Computed values

| Formula | Symmetry | Case | Theory | Remark | Result |
|---|---|---|---|---|---|
| SrAu$_{2}$In$_{2}$ | No. 62 | r2SCAN structure, axes b < a < c | PBEsol + Boltzmann transport with a constant relaxation time | the same calculation in r2SCAN missed its lab check on Hall coefficients for a constant mean free path | initial slope dρ_H/dB of the ordinary Hall resistivity for B ∥ a at 295 K (negative if electron-like) 1.75 ×10⁻¹⁰ m³/C; ordinary Hall coefficient R$_{0}$ at 295 K in a weak field parallel to b (negative for electron-like carriers) 4.34 ×10⁻¹⁰ m³/C; ordinary weak-field Hall coefficient at 295 K with the field along the c axis (negative for electron-like carriers) 3.21 ×10⁻¹⁰ m³/C; ordinary ⟨R$_{H}$⟩ (295 K, B → 0, orientation average) 3.10 ×10⁻¹⁰ m³/C |
| ScAuSi | No. 187 | r2SCAN structure | HSE06 + Boltzmann transport with a constant mean free path | the same calculation in r2SCAN missed its lab check; a component's sign depends on the scattering that is assumed | initial slope dρ_H/dB of the ordinary Hall resistivity for B ∥ a at 295 K (negative if electron-like) -38.9 ×10⁻¹⁰ m³/C; ordinary weak-field Hall coefficient at 295 K with the field along the c axis (negative for electron-like carriers) 84.2 ×10⁻¹⁰ m³/C; ordinary ⟨R$_{H}$⟩ (295 K, B → 0, orientation average) 2.16 ×10⁻¹⁰ m³/C |
| SrSn3 | R-3m | r2SCAN structure | r2SCAN + Boltzmann transport with a constant relaxation time | this method missed its lab check on Hall coefficients for a constant mean free path | initial slope dρ_H/dB of the ordinary Hall resistivity for B ∥ a at 295 K (negative if electron-like) 7.75 ×10⁻¹⁰ m³/C; ordinary weak-field Hall coefficient at 295 K with the field along the c axis (negative for electron-like carriers) 6.32 ×10⁻¹⁰ m³/C; ordinary ⟨R$_{H}$⟩ (295 K, B → 0, orientation average) 7.28 ×10⁻¹⁰ m³/C |
| shandite-type Ni3Sn2S2 | R-3m | r2SCAN structure | HSE06 + Boltzmann transport with a constant relaxation time | the same calculation in r2SCAN missed its lab check on Hall coefficients for a constant mean free path | initial slope dρ_H/dB of the ordinary Hall resistivity for B ∥ a at 295 K (negative if electron-like) -4.56 ×10⁻¹⁰ m³/C; ordinary weak-field Hall coefficient at 295 K with the field along the c axis (negative for electron-like carriers) -6.62 ×10⁻¹⁰ m³/C; ordinary ⟨R$_{H}$⟩ (295 K, B → 0, orientation average) -5.25 ×10⁻¹⁰ m³/C |
| Cu$_{5}$Sn$_{2}$Te$_{7}$ | No. 5 | r2SCAN structure, axes b < c < a | LAK + Boltzmann transport with a constant relaxation time | the same calculation in r2SCAN missed its lab check on Hall coefficients for a constant mean free path; without dispersion, so weakly bound layers or chains may lie too far apart | ordinary ⟨R$_{H}$⟩ (295 K, B → 0, orientation average) 17.1 ×10⁻¹⁰ m³/C |
| LiNi2Sn | Fm-3m | r2SCAN structure | PBEsol + Boltzmann transport with a constant mean free path | the same calculation in r2SCAN missed its lab check; the lattice has imaginary phonons at 295 K in one or more functionals | ordinary Hall effect (OHE) coefficient at 295 K (weak field, negative for electrons) 0.093 ×10⁻¹⁰ m³/C |
| BaCu$_{4}$As$_{2}$ | No. 166 | r2SCAN structure | LAK + Boltzmann transport with a constant mean free path | the same calculation in r2SCAN missed its lab check | initial slope dρ_H/dB of the ordinary Hall resistivity for B ∥ a at 295 K (negative if electron-like) -12.8 ×10⁻¹⁰ m³/C; ordinary weak-field Hall coefficient at 295 K with the field along the c axis (negative for electron-like carriers) 7.16 ×10⁻¹⁰ m³/C; ordinary ⟨R$_{H}$⟩ (295 K, B → 0, orientation average) -6.13 ×10⁻¹⁰ m³/C |
| La$_{2}$Ir$_{3}$Ge$_{5}$ | No. 72 | r2SCAN structure, axes c < a < b | r2SCAN + Boltzmann transport with a constant relaxation time | this method missed its lab check on Hall coefficients for a constant mean free path | initial slope dρ_H/dB of the ordinary Hall resistivity for B ∥ a at 295 K (negative if electron-like) 4.81 ×10⁻¹⁰ m³/C; ordinary Hall coefficient R$_{0}$ at 295 K in a weak field parallel to b (negative for electron-like carriers) -0.238 ×10⁻¹⁰ m³/C; ordinary weak-field Hall coefficient at 295 K with the field along the c axis (negative for electron-like carriers) 16.0 ×10⁻¹⁰ m³/C; ordinary ⟨R$_{H}$⟩ (295 K, B → 0, orientation average) 6.87 ×10⁻¹⁰ m³/C |
| tetragonal dimolybdenum boride | - | r2SCAN structure | PBEsol + Boltzmann transport with a constant relaxation time | the same calculation in r2SCAN missed its lab check on Hall coefficients for a constant mean free path; the lattice has imaginary phonons at 295 K in one or more functionals | initial slope dρ_H/dB of the ordinary Hall resistivity for B ∥ a at 295 K (negative if electron-like) -1.70 ×10⁻¹⁰ m³/C; ordinary weak-field Hall coefficient at 295 K with the field along the c axis (negative for electron-like carriers) -1.21 ×10⁻¹⁰ m³/C; ordinary ⟨R$_{H}$⟩ (295 K, B → 0, orientation average) -1.54 ×10⁻¹⁰ m³/C |
| orthorhombic BaNi$_{2}$P$_{4}$ | - | r2SCAN structure, axes a < b < c | PBEsol + Boltzmann transport with a constant relaxation time | the same calculation in r2SCAN missed its lab check on Hall coefficients for a constant mean free path | initial slope dρ_H/dB of the ordinary Hall resistivity for B ∥ a at 295 K (negative if electron-like) 2.31 ×10⁻¹⁰ m³/C; ordinary Hall coefficient R$_{0}$ at 295 K in a weak field parallel to b (negative for electron-like carriers) 6.01 ×10⁻¹⁰ m³/C; ordinary weak-field Hall coefficient at 295 K with the field along the c axis (negative for electron-like carriers) 1.30 ×10⁻¹⁰ m³/C; ordinary ⟨R$_{H}$⟩ (295 K, B → 0, orientation average) 3.21 ×10⁻¹⁰ m³/C |
| Zr$_{5}$ZnSb$_{3}$ | No. 193 | r2SCAN structure | HSE06 + Boltzmann transport with a constant mean free path | the same calculation in r2SCAN missed its lab check | initial slope dρ_H/dB of the ordinary Hall resistivity for B ∥ a at 295 K (negative if electron-like) 9.95 ×10⁻¹⁰ m³/C; ordinary weak-field Hall coefficient at 295 K with the field along the c axis (negative for electron-like carriers) -22.8 ×10⁻¹⁰ m³/C; ordinary ⟨R$_{H}$⟩ (295 K, B → 0, orientation average) -0.976 ×10⁻¹⁰ m³/C |
| Y2Al3Si2 | C2/m | r2SCAN structure, axes b < c < a | r2SCAN + spin-orbit coupling + Boltzmann transport with a constant relaxation time | the same calculation in r2SCAN missed its lab check on Hall coefficients for a constant mean free path | ordinary ⟨R$_{H}$⟩ (295 K, B → 0, orientation average) 4.91 ×10⁻¹⁰ m³/C |